Relaxed structures from a DFT study of B on Si's site at the Si core of the 90° Shockley partial in SiC (F-43m)

They can include metastable forms and reference structures, such as a clean host or a free molecule. Learned potentials proposed many of the starting structures, and made any amorphous part.

The defect in the dipole's cell (BC288Si287, charge +1), relaxed in r2SCAN:
576
Lattice="15.0888 -15.1411 0.0158 16.9147 15.1411 -0.0209 0 0 12.3218" pbc="T T T"
C 15.703 -12.921 0.016
Si 17.442 -12.264 0.017
C 12.053 -10.418 0.013
C 17.386 -10.385 0.012
Si 13.833 -9.78 0.012
C 8.446 -7.88 0.018
C 13.825 -7.886 0.006
Si 15.608 -7.253 0.005
C 20.929 -5.378 0.003
Si 22.703 -4.786 0.019
Si 6.662 -4.64 0.011
C 22.757 -2.9 0.02
C 27.851 -2.922 0.007
C 6.67 -2.69 0.008
Si 2.896 -2.176 0.019
C 2.619 -0.29 0.046
Si 0.807 0.331 0.012
C 5.785 2.2 0.006
C 27.266 2.156 0.006
Si 29.041 2.827 -0.003
C 12.827 4.722 -0.004
C 18.148 4.74 -0.003
C 23.546 4.687 0.028
Si 25.35 5.331 0.006
Si 14.606 5.358 -0.004
Si 19.95 5.367 0.003
C 9.33 7.221 -0.005
C 14.627 7.241 0.002
C 19.979 7.274 0.002
Si 11.097 7.839 0.015
Si 16.398 7.885 -0.003
Si 21.774 7.915 0.008
C 11.082 9.704 0.044
C 16.372 9.775 -0.004
C 21.775 9.841 -0.001
Si 12.83 10.348 0.003
Si 18.141 10.418 -0.006
C 18.051 12.309 -0.01
Si 14.477 12.905 -0.016
B 5.631 0.601 0.055
Si 23.54 2.759 0.064
Si 24.527 -2.325 0.169
C 25.059 -0.501 0.606
C 26.594 -0.497 1.317
C 20.016 -10.349 1.539
C 11.134 -7.894 1.55
C 16.49 -7.88 1.546
C 21.772 -7.88 1.537
Si 12.933 -7.261 1.548
Si 23.544 -7.296 1.547
Si 18.26 -7.244 1.545
C 12.974 -5.359 1.544
C 18.294 -5.365 1.54
Si 9.393 -4.697 1.528
Si 14.778 -4.733 1.541
Si 20.069 -4.749 1.542
C 20.152 -2.866 1.534
C 9.464 -2.793 1.497
C 14.883 -2.841 1.538
Si 21.928 -2.27 1.549
Si 11.334 -2.191 1.522
Si 16.698 -2.206 1.531
Si 5.684 -2.071 1.53
C 22.171 -0.38 1.485
C 11.592 -0.302 1.503
C 16.922 -0.319 1.516
C 5.479 -0.151 1.483
Si 13.418 0.324 1.515
Si 18.753 0.314 1.491
Si 30.175 0.311 1.516
Si 8.357 0.497 1.456
C 13.6 2.206 1.525
C 18.949 2.202 1.522
C 3.238 2.256 1.548
C 8.355 2.301 1.513
Si 15.397 2.844 1.527
Si 20.787 2.809 1.529
Si 4.953 2.935 1.54
Si 10.155 2.89 1.525
C 10.186 4.746 1.53
C 15.478 4.731 1.535
C 20.842 4.716 1.54
C 26.242 4.665 1.54
Si 6.681 5.409 1.513
Si 11.965 5.355 1.538
Si 17.266 5.371 1.535
C 17.293 7.265 1.538
C 22.671 7.263 1.55
Si 13.742 7.862 1.543
Si 19.079 7.905 1.539
C 13.717 9.741 1.546
C 19.064 9.808 1.535
Si 15.468 10.393 1.535
Si 20.851 10.464 1.536
C 15.381 12.28 1.525
Si 17.12 12.934 1.526
C 16.893 14.825 1.526
C 13.05 -12.937 1.55
Si 14.808 -12.292 1.556
C 14.735 -10.405 1.553
Si 11.131 -9.81 1.554
Si 16.499 -9.764 1.553
Si 7.549 -7.228 1.56
C 23.545 -5.449 1.555
C 7.567 -5.288 1.552
Si 25.295 -4.842 1.622
C 3.881 -2.764 1.551
Si 26.97 -2.333 1.554
Si 3.464 0.393 1.558
Si 26.266 2.726 1.553
Si 22.651 5.334 1.566
C 11.978 7.221 1.551
C 25.268 -2.999 1.712
C 24.38 2.109 1.655
Si 23.92 0.233 1.867
Si 8.602 -2.147 3.044
C 9.041 -0.298 2.968
C 19.541 -0.332 3.048
C 29.285 -0.338 3.015
Si 21.337 0.271 3.013
Si 27.404 0.263 2.965
C 15.709 -12.922 3.097
Si 17.448 -12.271 3.11
C 12.05 -10.426 3.092
C 17.388 -10.393 3.096
Si 13.832 -9.784 3.092
Si 19.138 -9.746 3.093
C 8.444 -7.883 3.098
C 13.826 -7.89 3.087
C 19.129 -7.879 3.086
Si 15.608 -7.255 3.086
Si 20.893 -7.267 3.081
Si 10.243 -7.246 3.091
C 15.65 -5.367 3.08
C 20.906 -5.412 3.081
C 10.272 -5.325 3.084
Si 22.673 -4.845 3.088
Si 12.091 -4.717 3.084
Si 17.435 -4.733 3.079
Si 6.659 -4.631 3.093
C 22.68 -3.019 3.085
C 27.856 -2.906 3.101
C 12.175 -2.813 3.086
C 17.538 -2.846 3.072
C 6.661 -2.644 3.089
Si 2.896 -2.186 3.088
Si 14.023 -2.202 3.078
Si 19.328 -2.221 3.071
C 2.656 -0.293 3.088
C 14.234 -0.314 3.07
Si 0.829 0.332 3.073
Si 10.821 0.346 3.066
Si 16.072 0.323 3.061
C 10.981 2.224 3.058
C 16.26 2.21 3.064
C 21.651 2.16 3.092
C 27.242 2.162 3.066
C 5.79 2.392 3.096
Si 12.765 2.848 3.068
Si 18.071 2.842 3.064
Si 29.03 2.816 3.064
Si 7.535 2.989 3.069
C 12.83 4.726 3.077
C 18.149 4.737 3.072
C 23.542 4.685 3.128
C 7.563 4.823 3.056
Si 25.35 5.327 3.087
Si 9.333 5.395 3.073
Si 14.608 5.36 3.076
Si 19.951 5.362 3.079
C 9.338 7.246 3.077
C 14.627 7.241 3.081
C 19.978 7.271 3.079
Si 11.107 7.842 3.098
Si 16.398 7.885 3.078
Si 21.774 7.912 3.085
C 11.095 9.694 3.125
C 16.37 9.774 3.075
C 21.773 9.842 3.077
Si 12.832 10.355 3.092
Si 18.138 10.415 3.073
C 18.05 12.307 3.063
Si 14.473 12.915 3.057
Si 6 0.558 3.207
Si 23.528 2.759 3.184
Si 24.362 -2.348 3.265
C 23.846 -0.513 3.729
Si 8.083 0.528 4.321
C 22.304 -0.5 4.399
C 26.738 -0.382 4.549
C 13.038 -12.941 4.627
Si 14.804 -12.3 4.636
C 14.732 -10.411 4.633
C 20.019 -10.348 4.645
Si 11.149 -9.788 4.633
Si 16.498 -9.769 4.635
C 11.145 -7.883 4.628
C 16.489 -7.885 4.628
C 21.775 -7.869 4.624
Si 12.938 -7.255 4.625
Si 23.547 -7.282 4.635
Si 7.544 -7.231 4.638
Si 18.257 -7.249 4.626
C 12.98 -5.358 4.618
C 18.291 -5.372 4.621
C 23.549 -5.428 4.641
C 7.553 -5.295 4.635
Si 20.064 -4.762 4.62
Si 9.373 -4.679 4.63
Si 14.781 -4.732 4.618
C 20.139 -2.889 4.615
C 3.822 -2.822 4.628
C 14.889 -2.842 4.61
C 9.411 -2.748 4.631
Si 21.911 -2.327 4.607
Si 26.967 -2.274 4.631
Si 11.3 -2.167 4.64
Si 16.699 -2.204 4.61
Si 5.588 -2.139 4.632
C 16.918 -0.317 4.599
Si 13.415 0.336 4.626
Si 18.73 0.318 4.59
Si 30.161 0.309 4.574
C 3.243 2.238 4.637
C 13.617 2.216 4.607
C 18.935 2.207 4.608
C 8.42 2.334 4.572
Si 15.409 2.846 4.607
Si 20.767 2.822 4.616
Si 26.336 2.805 4.638
Si 4.955 2.931 4.65
Si 10.181 2.906 4.603
C 15.483 4.733 4.614
C 20.833 4.724 4.624
C 26.277 4.711 4.623
C 10.207 4.767 4.606
Si 22.643 5.343 4.648
Si 6.685 5.419 4.609
Si 11.978 5.37 4.622
Si 17.268 5.367 4.614
C 11.987 7.233 4.634
C 17.289 7.258 4.617
C 22.664 7.264 4.63
Si 13.749 7.867 4.624
Si 19.071 7.891 4.619
C 13.723 9.741 4.625
C 19.045 9.786 4.614
Si 15.471 10.398 4.614
Si 20.823 10.428 4.617
C 15.383 12.288 4.602
Si 17.126 12.934 4.604
C 16.908 14.827 4.59
Si 25.306 -4.827 4.68
C 25.284 -2.975 4.737
C 5.177 -0.27 4.678
C 11.549 -0.277 4.662
Si 3.426 0.349 4.66
C 24.554 2.142 4.741
Si 24.99 0.259 4.953
C 7.812 -0.285 5.989
Si 21.509 0.263 6.042
C 12.203 -2.831 6.145
Si 14.039 -2.201 6.148
Si 19.34 -2.217 6.146
Si 8.327 -2.146 6.105
C 14.286 -0.316 6.138
C 19.626 -0.334 6.092
C 29.372 -0.34 6.13
Si 16.086 0.324 6.135
Si 27.572 0.262 6.083
C 16.266 2.212 6.148
C 21.682 2.161 6.133
C 11.061 2.343 6.146
Si 18.071 2.846 6.148
Si 7.574 2.948 6.125
C 7.57 4.799 6.136
Si 9.338 5.392 6.148
Si 14.482 12.907 6.145
C 15.707 -12.925 6.18
Si 17.45 -12.278 6.188
C 12.054 -10.421 6.174
C 17.39 -10.392 6.177
Si 13.834 -9.782 6.173
Si 19.139 -9.733 6.177
C 8.443 -7.878 6.179
C 13.827 -7.888 6.166
C 19.135 -7.862 6.169
Si 15.609 -7.253 6.166
Si 10.245 -7.249 6.166
Si 20.904 -7.245 6.165
C 15.651 -5.363 6.159
C 20.93 -5.375 6.165
C 10.28 -5.336 6.153
Si 22.704 -4.784 6.18
Si 6.605 -4.691 6.177
Si 12.099 -4.725 6.155
Si 17.436 -4.73 6.159
C 22.758 -2.899 6.181
C 27.855 -2.917 6.168
C 6.531 -2.796 6.176
C 17.542 -2.841 6.151
Si 2.889 -2.191 6.181
C 2.637 -0.302 6.209
Si 0.822 0.326 6.175
Si 6.044 0.368 6.213
C 27.266 2.156 6.167
C 5.864 2.261 6.163
Si 23.539 2.758 6.224
Si 29.042 2.825 6.158
Si 12.815 2.897 6.152
C 18.147 4.736 6.157
C 23.545 4.686 6.189
C 12.861 4.762 6.16
Si 25.348 5.331 6.167
Si 14.625 5.378 6.158
Si 19.945 5.359 6.163
C 9.34 7.243 6.155
C 14.637 7.255 6.163
C 19.967 7.258 6.162
Si 11.106 7.852 6.177
Si 16.403 7.89 6.159
Si 21.757 7.892 6.169
C 11.087 9.714 6.205
C 16.371 9.777 6.156
C 21.737 9.796 6.16
Si 12.834 10.355 6.165
Si 18.136 10.413 6.156
C 18.045 12.303 6.15
Si 24.529 -2.324 6.329
Si 10.903 0.497 6.277
C 25.06 -0.5 6.768
Si 8.809 0.512 7.339
C 26.595 -0.495 7.478
C 9.423 -2.736 7.61
C 22.169 -0.379 7.645
Si 18.757 0.315 7.65
C 8.439 2.323 7.638
C 13.051 -12.938 7.712
Si 14.809 -12.295 7.717
C 14.735 -10.407 7.713
C 20.026 -10.366 7.704
Si 11.131 -9.811 7.713
Si 16.499 -9.766 7.713
C 11.135 -7.896 7.706
C 16.491 -7.881 7.707
C 21.774 -7.876 7.701
Si 12.934 -7.262 7.704
Si 23.546 -7.291 7.709
Si 7.546 -7.227 7.723
Si 18.259 -7.243 7.707
C 12.978 -5.363 7.696
C 18.294 -5.363 7.701
C 23.546 -5.445 7.717
C 7.556 -5.287 7.714
Si 9.378 -4.668 7.67
Si 14.78 -4.733 7.697
Si 20.069 -4.748 7.704
C 20.152 -2.864 7.696
C 3.84 -2.805 7.726
C 14.89 -2.84 7.691
Si 21.927 -2.27 7.71
Si 26.972 -2.331 7.715
Si 11.351 -2.163 7.669
Si 16.703 -2.202 7.688
C 11.762 -0.308 7.71
C 16.933 -0.315 7.671
Si 13.503 0.325 7.696
Si 30.182 0.311 7.678
Si 3.495 0.354 7.75
C 3.258 2.235 7.709
C 13.637 2.216 7.691
C 18.951 2.204 7.683
Si 26.266 2.726 7.714
Si 20.788 2.809 7.691
Si 4.978 2.905 7.698
Si 10.192 2.948 7.68
Si 15.417 2.851 7.693
C 15.489 4.737 7.698
C 20.842 4.715 7.702
C 26.241 4.666 7.701
C 10.214 4.795 7.695
Si 22.651 5.333 7.728
Si 6.689 5.411 7.676
Si 11.985 5.381 7.7
Si 17.271 5.371 7.698
C 11.99 7.242 7.714
C 17.292 7.263 7.7
C 22.668 7.259 7.712
Si 13.75 7.873 7.705
Si 19.074 7.896 7.701
C 13.721 9.75 7.708
C 19.05 9.794 7.699
Si 15.472 10.397 7.698
Si 20.83 10.438 7.701
C 15.384 12.283 7.688
Si 17.125 12.933 7.691
C 16.906 14.823 7.691
Si 25.297 -4.839 7.784
Si 5.624 -2.136 7.751
C 5.356 -0.247 7.835
C 24.379 2.109 7.816
C 25.269 -2.996 7.874
Si 23.919 0.233 8.028
C 9.106 -0.272 9.046
Si 27.404 0.263 9.125
Si 19.14 -9.752 9.247
C 13.825 -7.89 9.246
C 19.129 -7.882 9.245
Si 15.607 -7.254 9.245
Si 20.893 -7.27 9.243
Si 10.244 -7.244 9.241
C 15.649 -5.365 9.239
C 20.906 -5.414 9.244
C 10.276 -5.323 9.22
Si 12.097 -4.723 9.232
Si 17.434 -4.73 9.239
C 22.679 -3.019 9.247
C 12.195 -2.828 9.223
C 17.537 -2.843 9.233
Si 14.042 -2.2 9.23
Si 19.328 -2.219 9.233
Si 8.622 -2.106 9.185
C 14.303 -0.315 9.246
C 19.541 -0.33 9.211
C 29.285 -0.338 9.175
Si 0.836 0.329 9.247
Si 10.879 0.335 9.202
Si 16.105 0.323 9.231
Si 21.337 0.272 9.175
C 11 2.23 9.212
C 16.272 2.212 9.232
C 27.241 2.162 9.227
Si 18.078 2.845 9.229
Si 29.03 2.816 9.224
Si 12.777 2.851 9.225
Si 7.567 2.957 9.183
C 12.838 4.73 9.238
C 18.153 4.739 9.236
C 7.572 4.806 9.207
Si 25.35 5.328 9.249
Si 9.335 5.4 9.23
Si 14.613 5.362 9.237
Si 19.953 5.365 9.242
C 14.63 7.244 9.243
C 9.337 7.251 9.241
C 19.98 7.273 9.241
Si 16.399 7.886 9.24
Si 21.776 7.915 9.248
C 16.371 9.775 9.239
C 21.776 9.844 9.241
Si 18.138 10.414 9.238
C 18.049 12.306 9.235
Si 14.473 12.916 9.219
C 15.711 -12.924 9.257
Si 17.452 -12.275 9.26
C 12.049 -10.426 9.251
C 17.388 -10.395 9.252
Si 13.831 -9.784 9.25
C 8.445 -7.882 9.258
Si 22.673 -4.845 9.251
Si 6.664 -4.621 9.265
C 27.856 -2.905 9.263
C 6.667 -2.637 9.274
Si 2.895 -2.187 9.266
C 2.657 -0.297 9.279
C 21.651 2.161 9.254
C 5.826 2.348 9.253
Si 23.528 2.76 9.346
C 23.542 4.686 9.29
Si 11.108 7.845 9.259
C 11.095 9.696 9.288
Si 12.832 10.356 9.254
Si 24.361 -2.348 9.426
Si 6.047 0.511 9.471
C 23.845 -0.513 9.89
Si 8.197 0.503 10.464
C 22.303 -0.5 10.561
C 9.472 -2.784 10.746
C 26.736 -0.383 10.709
Si 30.155 0.309 10.735
C 8.402 2.328 10.718
Si 10.157 2.895 10.743
C 13.036 -12.94 10.787
Si 14.802 -12.298 10.793
C 14.731 -10.409 10.793
C 20.018 -10.357 10.797
Si 11.149 -9.787 10.792
Si 16.496 -9.766 10.791
C 11.144 -7.881 10.784
C 16.487 -7.883 10.786
C 21.775 -7.882 10.785
Si 12.938 -7.255 10.784
Si 23.544 -7.287 10.797
Si 7.55 -7.227 10.8
Si 18.256 -7.248 10.783
C 12.98 -5.36 10.776
C 18.289 -5.371 10.781
C 23.547 -5.433 10.804
C 7.572 -5.289 10.794
Si 20.062 -4.762 10.781
Si 25.304 -4.83 10.842
Si 9.395 -4.691 10.769
Si 14.781 -4.733 10.778
C 20.138 -2.889 10.777
C 3.859 -2.789 10.803
C 14.89 -2.843 10.773
Si 21.909 -2.327 10.769
Si 26.965 -2.275 10.793
Si 11.342 -2.196 10.767
Si 16.701 -2.203 10.774
Si 5.636 -2.069 10.849
C 11.614 -0.31 10.776
C 16.929 -0.317 10.775
Si 13.443 0.324 10.775
Si 18.736 0.319 10.759
Si 3.436 0.368 10.84
C 3.236 2.248 10.791
C 13.608 2.207 10.772
C 18.939 2.209 10.774
Si 15.404 2.844 10.772
Si 20.769 2.825 10.779
Si 26.336 2.805 10.799
Si 4.956 2.923 10.788
C 15.481 4.731 10.777
C 20.836 4.728 10.787
C 26.277 4.71 10.784
C 10.201 4.755 10.765
Si 22.645 5.348 10.811
Si 6.686 5.4 10.758
Si 11.969 5.361 10.778
Si 17.269 5.369 10.777
C 11.983 7.226 10.795
C 17.293 7.262 10.779
C 22.669 7.271 10.793
Si 13.745 7.862 10.784
Si 19.078 7.9 10.781
C 13.722 9.737 10.787
C 19.06 9.8 10.778
Si 15.469 10.396 10.777
Si 20.844 10.453 10.78
C 15.381 12.287 10.766
Si 17.122 12.935 10.768
C 16.897 14.827 10.753
C 25.282 -2.978 10.899
C 24.554 2.142 10.902
C 5.246 -0.178 11.026
Si 24.989 0.258 11.114
C 8.792 -0.248 12.17
Si 21.51 0.263 12.206
Si 27.568 0.261 12.244
Si 19.136 -9.729 12.328
C 19.134 -7.861 12.325
Si 10.248 -7.252 12.326
Si 20.904 -7.249 12.322
C 15.648 -5.363 12.322
C 10.285 -5.343 12.313
Si 12.102 -4.73 12.318
Si 17.435 -4.731 12.321
C 12.205 -2.836 12.31
C 17.54 -2.842 12.316
Si 14.038 -2.208 12.313
Si 19.339 -2.218 12.309
Si 8.564 -2.147 12.274
C 14.266 -0.321 12.312
C 19.628 -0.335 12.258
C 29.365 -0.341 12.291
Si 16.076 0.321 12.306
Si 10.775 0.365 12.277
C 10.96 2.232 12.298
C 16.258 2.21 12.312
C 21.684 2.162 12.296
Si 12.758 2.845 12.308
Si 18.068 2.847 12.311
Si 7.514 2.892 12.264
C 7.545 4.755 12.297
Si 9.319 5.362 12.304
